DFT results

Task: estimate the DFT-r2SCAN result for K2Ag2ZrSe4 (C2/m).
Answer: mean electron effective mass 0.45 electron masses